Calculated properties

r2SCAN meta-GGA run on stannite copper zinc tin sulfide, sodium at the zinc position, 1-in-4 replacement finished: ΔE_sub = 0.2 eV
r2SCAN-L run on Ir (space group I4/mmm), Re substituting for Ir, 1 in 36 (remark: doubtful: it includes the strain energy of another functional's geometry) finished: ΔE_sub = -0.7 eV
BLYP run on LaBiTe (space group P4/nmm), P substituting for Te, 1 in 8 (remark: doubtful: it includes the strain energy of another functional's geometry) finished: ΔE_sub = 1.5 eV
DFT (PBEsol) run on tetragonal CrPd₉Au₂ (space group P4/mmm, No. 123), zinc at the gold position, 1-in-4 replacement (remark: not the ground state) finished: ΔE_sub = -1.0 eV
HSE06 hybrid DFT run on Ni5ZnP (space group P4/mmm), C substituting for P, 1 in 4 (remark: doubtful: it includes the strain energy of another functional's geometry) finished: ΔE_sub = 3.6 eV
optB88-vdW run on tetragonal Pt₂Ni₂GeSi (space group P4mm, No. 99), cobalt at the nickel position, 1-in-8 replacement (remark: doubtful: it includes the strain energy of another functional's geometry) finished: ΔE_sub = 0.2 eV
MS1 run on Hf2CSn (space group R-3m), Zr substituting for Hf, 1 in 14 (remark: doubtful: it includes the strain energy of another functional's geometry) finished: ΔE_sub = -0.1 eV
vdW-DF2 run on delafossite silver aluminum oxide (space group R3̄m, No. 166), zinc at the aluminum position, 1-in-7 replacement (remark: doubtful: it includes the strain energy of another functional's geometry) finished: ΔE_sub = 5.7 eV
HSE06 hybrid DFT run on orthorhombic copper germanium selenide (space group Imm2, No. 44), cadmium at the germanium position, 1-in-5 replacement finished: ΔE_sub = 0.2 eV
r2SCAN meta-GGA run on monoclinic SnSb₄Se₇ (space group P2₁/m, No. 11), aluminum at the tin position, 1-in-4 replacement (remark: doubtful: it includes the strain energy of another functional's geometry) finished: ΔE_sub = -0.1 eV
DFT (PBEsol) run on tetragonal Ta₂RuPt (space group I4/mmm, No. 139), cobalt at the ruthenium position, 1-in-8 replacement finished: ΔE_sub = 0.4 eV
DFT-LDA run on cubic ZrNbW₄ (space group F4̄3m, No. 216), hafnium at the tungsten position, 1-in-16 replacement (remark: doubtful: it includes the strain energy of another functional's geometry) finished: ΔE_sub = 0.2 eV
PET-MAD-S 1.6 (machine-learned potential) run on W2Ir3Zn (space group P4/mmm), Cd substituting for Zn, 1 in 4 finished: ΔE_sub = 1.0 eV
MACE-MPA-0 (machine-learned potential) run on tetragonal FeIr₂Zn (space group P4/mmm, No. 123), aluminum at the zinc position, 1-in-8 replacement finished: ΔE_sub = -1.3 eV
HSE06 hybrid DFT run on Sr3Ca2Sb3 (space group P63/mcm), Ba substituting for Ca, 1 in 8 (remark: doubtful: it includes the strain energy of another functional's geometry) finished: ΔE_sub = 0.0 eV
r2SCAN meta-GGA run on tetragonal MgAl₂Se₄ (space group I4̄, No. 82), antimony at the selenium position, 1-in-20 replacement finished: ΔE_sub = 2.7 eV